According to HSE06 ΔSCF on r2SCAN+rVV10 geometries, an Al atom (bonded to 2 C and Cl, and to O of the surface) of intact adsorbed AlMe2Cl on clean surface of Al₂O₃ in the amorphous phase (coverage 0.90 × 10¹⁴ cm⁻²) (remark: its lab check passed, but had no case like this; one small patch, and a learned potential made the glass; at best metastable, as a reacted form is lower) has a XPS chemical shift of Al 2p3/2 from the substrate component of -0.86 eV.